DFT results

Al₄LaO₁₂Y₃ in Im3̄m, no. 229
functional: LDA
remark: doubtful: it includes the strain energy of another functional's geometry
energy of mixing from LaAlO3 and YAlO3 in the Pm-3m structure: 2.925 meV/atom